Simulation summary

## gaseous ReBr⁺, sextet, cation of: rhenium monobromide
ωB97X-D3(BJ) results
distance between Re and Br: 2.304 Å